Computed values

With DFT (LDA), we obtain for Br₅Cl₃TaY in P1, #1 (remark: doubtful: it includes the strain energy of another functional's geometry) an YTaCl₈–YTaBr₈ mixing energy (P2 endmembers as reference) of 2.322 meV atom⁻¹.
With r2SCAN+rVV10, we obtain for Br₂Cl₆TaY in P1, #1 (remark: doubtful: it includes the strain energy of another functional's geometry) an YTaCl₈–YTaBr₈ mixing energy (P2 endmembers as reference) of 0.978 meV atom⁻¹.